{"formula": "ZrPtNiZn", "sg": "I4̄m2", "xc": "r²SCAN", "lowest optical-branch frequency at the BZ center (negative for an imaginary mode) [cm⁻¹]": 94.04}
{"formula": "Sr4ZnIn", "sg": "P4/mmm", "case": "-2.4% uniaxial strain along [001]", "xc": "HSE06", "lowest optical-branch frequency at the BZ center (negative for an imaginary mode) [cm⁻¹]": 36.89}
{"formula": "niobium gallium carbide MAX phase", "sg": "P6₃/mmc", "xc": "HSE06", "lowest optical-branch frequency at the BZ center (negative for an imaginary mode) [cm⁻¹]": 83.99}
{"formula": "zinc-blende aluminium antimonide", "case": "(110) plane strained biaxially by +2.4%", "experimental value": "unstrained AlSb (F-43m): thermal conductivity 0.56 W/(cm K)", "xc": "PBEsol", "lowest optical-branch frequency at the BZ center (negative for an imaginary mode) [cm⁻¹]": 294.8, "Tr(κ_L)/3 at room temperature [W/(m K)]": 40.78, "directionally averaged lattice thermal conductivity at room temperature without isotope scattering [W/(m K)]": 42.33}
{"formula": "ZrTaAg", "sg": "P4/nmm", "xc": "EAM (force field)", "lowest optical-branch frequency at the BZ center (negative for an imaginary mode) [cm⁻¹]": 72.49}
{"formula": "BiSbTe₃", "sg": "P2₁/m", "xc": "r²SCAN", "lowest optical-branch frequency at the BZ center (negative for an imaginary mode) [cm⁻¹]": 27.86}
{"formula": "MnGa2Se4", "sg": "I-4", "case": "-3.6% biaxial strain in the (001) plane", "xc": "HSE06", "lowest optical-branch frequency at the BZ center (negative for an imaginary mode) [cm⁻¹]": 72.96}
{"formula": "antifluorite dilithium oxide", "case": "+4.5% [001] uniaxial strain", "xc": "PBEsol+D3(BJ)", "lowest optical-branch frequency at the BZ center (negative for an imaginary mode) [cm⁻¹]": 452.0}
{"formula": "CsK2Au3Bi2", "sg": "R-3m", "xc": "r²SCAN", "lowest optical-branch frequency at the BZ center (negative for an imaginary mode) [cm⁻¹]": 23.60}
{"formula": "KAlSi", "sg": "P6̄m2", "xc": "PBEsol", "lowest optical-branch frequency at the BZ center (negative for an imaginary mode) [cm⁻¹]": 101.2}
{"formula": "AgYAl₄", "sg": "Immm", "xc": "PBEsol", "lowest optical-branch frequency at the BZ center (negative for an imaginary mode) [cm⁻¹]": -51.91}
{"formula": "Hf3TaO", "sg": "Pm-3m", "case": "+4.5% uniaxial strain along [110]", "xc": "PET-OMat-S (machine-learned potential)", "lowest optical-branch frequency at the BZ center (negative for an imaginary mode) [cm⁻¹]": 88.67}
{"formula": "Rb₂PdF₃Cl", "sg": "Amm2", "case": "shear strain of +2.25% between the [001] and [010] directions", "xc": "PBEsol", "lowest optical-branch frequency at the BZ center (negative for an imaginary mode) [cm⁻¹]": 66.32}
{"formula": "MgMoN2", "sg": "P63/mmc", "xc": "r²SCAN", "lowest optical-branch frequency at the BZ center (negative for an imaginary mode) [cm⁻¹]": 123.4}
{"formula": "AlB2-type VB2", "sg": "P6/mmm", "case": "+1.5% uniaxial strain along [0001]", "xc": "MACE-MPA-0 (machine-learned potential)", "lowest optical-branch frequency at the BZ center (negative for an imaginary mode) [cm⁻¹]": 431.8}
{"formula": "MgGa₂GeN₄", "sg": "I4̄2m", "xc": "PET-OMAD-S (machine-learned potential)", "lowest optical-branch frequency at the BZ center (negative for an imaginary mode) [cm⁻¹]": 198.2, "Tr(κ_L)/3 at room temperature [W/(m K)]": 71.93, "κ_L (⊥ c, 300 K) [W/(m K)]": 72.29, "c-axis κ_lat at room temperature [W/(m K)]": 71.22, "directionally averaged lattice thermal conductivity at room temperature without isotope scattering [W/(m K)]": 77.94}